Within DFT-r2SCAN, Li2TaNbO6 [No. 5] ((100) plane strained biaxially by +1%) is found to have an average electron effective mass of 2.40 m₀. Within DFT (LDA), Al3PAsSb [No. 156] is found to have an average electron effective mass of 0.33 m₀. potassium hexachlorotitanate [No. 14] was studied in DFT-r2SCAN (remark: doubtful), where its average electron effective mass equals 2.93 m₀. Sn2SSe3 [P-3m1] (+2% uniaxial strain along [1-100]) was studied in r2SCAN+D3(BJ), where its average electron effective mass equals 0.30 m₀. Within DFT (LDA), YGaN2 [No. 8] is found to have an average electron effective mass of 0.25 m₀. ZrSi5N8 [No. 6] was studied in GFN1-xTB (tight binding) (remark: doubtful), where its average electron effective mass equals 4.71 m₀. Sc5In3N8 [Pmm2] was studied in DFT-r2SCAN, where its average electron effective mass equals 0.38 m₀. RbCdScN2 [No. 115] was studied in DFT-PBE, where its average electron effective mass equals 0.25 m₀. nickel hexachlorostannate [No. 146] was studied in DFT (LDA) (remark: doubtful), where its average electron effective mass equals 3.50 m₀. Within r2SCAN+rVV10, ZnSnO2 [No. 99] is found to have an average electron effective mass of 0.52 m₀. sodium tellurite [No. 28] (uniaxially strained by +1.5% along [100]) was studied in RPBE, where its average electron effective mass equals 0.99 m₀. Within DFT-r2SCAN, MgCdZn2O4 [No. 25] ((100) plane strained biaxially by -2%) is found to have an average electron effective mass of 0.22 m₀. Within DFT (LDA), ScSbSe2Te [R3m] (+0.75% uniaxial strain along [1-100]) (remark: doubtful) is found to have an average electron effective mass of 0.49 m₀. Within GFN1-xTB (tight binding), Ti3SiO8 [No. 12] (+1.6% biaxial strain parallel to (001), zero out-of-plane strain) (remark: doubtful) is found to have an average electron effective mass of 1.63 m₀. 24R-silicon carbide was studied in GFN1-xTB (tight binding), where its average electron effective mass equals 0.59 m₀. Experimentally, SiC (phase not stated) has an electron mass of 0.6 m_e (mean value). GaIn3N4 [No. 6] was studied in DFT-r2SCAN, where its average electron effective mass equals 0.05 m₀. A sheet of molybdenum ditelluride was studied in DFT-PBE, where its average electron effective mass equals 0.56 m₀. Within PBE+D3(BJ), W4Se5Te3 [P3m1] (-1.2% biaxial strain in the (0001) plane) is found to have an average electron effective mass of 0.45 m₀. tellurium dibromide [No. 136] (pressure: 2 GPa) was studied in PBEsol+D3(BJ), where its average electron effective mass equals 0.32 m₀. macedonite (lead titanate) (uniaxially strained by +1.6% along [110]) was studied in DFT-PBEsol (remark: doubtful), where its average electron effective mass equals 0.79 m₀. SnGe4SeTe4 [No. 8] ((100) plane strained biaxially by -2%) was studied in r2SCAN+rVV10, where its average electron effective mass equals 0.19 m₀. Within DFT-PBE, Zn2SSe [No. 156] is found to have an average electron effective mass of 0.13 m₀. beta-sodium disulfide ((11-20) plane strained biaxially by -1.5%) was studied in SCAN, where its average electron effective mass equals 0.60 m₀. GaAlN2 [No. 31] was studied in DFT (LDA), where its average electron effective mass equals 0.25 m₀.